Compound; System; Functional; Remark; Result
gas-phase reaction TiH3 → TiH2 + H; -; a collision-limit estimate on PBE0-D3(BJ); not checked against measurements; "log10(k∞,max/s⁻¹) at 200 °C -9.8; log10(k∞,max/s⁻¹) at 300 °C -5.3; log10(k∞,max/s⁻¹) at 400 °C -2.1"
clean (100)-oriented TiN surface; "reaction RuO4 → RuO3* + O* at a full inhibitor layer of benzotriazole (bound by benzotriazole → C6H4N3* + ½ H2; 5.0 per nm²), lateral cell area: 1.78 nm²"; optB88-vdW//r2SCAN+rVV10; "not checked against measurements; the top may be a constrained point on the way into the layer"; "apparent activation energy relative to the separated reactants 2.38 eV; E_TS(inhibited) − E_TS(uninhibited), each at its best site 8.45 eV"
gaseous Zr(NMe2)3; name: tris(dimethylamido)zirconium; ωB97M-V//ωB97X-D3(BJ); -; E(cation, optimized) − E(cation, neutral geometry) -0.18 eV
gallium-doped wurtzite Al0.67Sc0.33N (16.7% of cation sites); (0001) film, ε_xx = ε_yy = 0%, single SQS cell (Al24Sc16Ga8N48); r2SCAN meta-GGA; the same calculation in r2SCAN+rVV10 missed its lab check; "high-frequency dielectric constant perpendicular to the c axis 5.14; ε_∞,∥ 5.37"
wurtzite AlN co-doped with Zn (16.7% of cation sites) and Ti (16.7% of cation sites); cell relaxed to zero stress, single Al32Zn8Ti8N48 SQS, all units switched together via the layered hexagonal phase; DFT (PBEsol); "the same calculation in r2SCAN+rVV10 missed its lab check; real films switch at far lower fields"; "E_c,int from the path's maximum slope, forward direction 17.6 MV/cm; intrinsic E_c from the steepest slope of the path (backward) 17.2 MV/cm"
D022 Al3Ti(112) under a thin melt-quenched TiN layer; film areal density 44×10¹⁴ cm⁻², averaged over 2 structural models, A = 110 Å²; LAK + Boltzmann transport; "the same calculation in r2SCAN missed its lab check on pure metals; a learned potential made the layer; so thin a layer can crystallize, which makes the result depend on the cell"; "non-specularity 1 − p of electron scattering (0 if specular) 0.885; ⟨Δρ·d⟩ per surface, average over current directions, thick film 22.35 μΩ cm nm; surface-scattering contribution to the resistivity–thickness product per surface, thick-film limit, current along [11-1] 26.49 μΩ cm nm; surface-scattering contribution to the resistivity–thickness product per surface, thick-film limit, current along [1-10] 18.21 μΩ cm nm"
gas-phase dissociative electron attachment e⁻ + BH(OMe) → BH⁻ + OCH3; -; PBE0-D3(BJ)//ωB97X-D3(BJ); not checked against measurements; 0 K thermochemical threshold energy 4.88 eV
gas-phase ion-pair formation e⁻ + i-C3F7I → CF3CFI⁻ + CF3⁺ + e⁻; parent molecule: heptafluoro-2-iodopropane; B2GP-PLYP-D3(BJ)//ωB97X-D3(BJ); not checked against measurements; 0 K thermochemical threshold energy 10.52 eV